Co2Sb2Se5 (space group P2/m) by r2SCAN+rVV10 -> formation energy -0.28 eV per atom